Computed values

formula & space group & theory & remark & excess enthalpy over a mechanical mixture of P-3m1 Bi2Se3 and P-3m1 Sb2Se3 [meV/atom] \\
\hline
BiSbSe3 & Cm & BLYP+D3 & doubtful: it includes the strain energy of another functional's geometry & -0.069 \\